First-principles data

formula, symmetry, case, functional, remark, result
Al3B3N3SbP2, "P31m, No. 157", -, hybrid DFT (HSE06), doubtful: it includes the strain energy of another functional's geometry, ΔE_mix vs. P3m1 AlBNP and P3m1 AlBNSb -2.679 meV atom⁻¹
BaCrO4, I41/amd, "Cs substituting for Ba, 1 in 6", hybrid DFT (HSE06), -, calculated ε(lowest unoccupied) − ε(highest occupied) 0.000 eV
β-MoGe2, -, -, rev-vdW-DF2, -, DOS near E_F (about ±0.4 eV) 0.242 states/eV per atom
Nb3TaLi2Na2Te8, "Cm, No. 8", -, DFT-PBEsol, -, directionally averaged hole effective mass (harmonic mean) 0.928 m0; ΔE_mix vs. P-3m1 NaLiNb2Te4 and P-3m1 NaLiTa2Te4 -0.535 meV atom⁻¹